Calculated properties

According to MS2, barium strontium zirconium oxide (BaSrZr2O6) in P4mm (lattice fixed to that of BaSrTi2O6) has a calculated smallest valence-to-conduction band gap at the same k-point of 3.958 eV. According to DFT-HSE06, As2CaGe in I-42d (pressure: 0.5 GPa) has a calculated smallest valence-to-conduction band gap at the same k-point of 1.471 eV.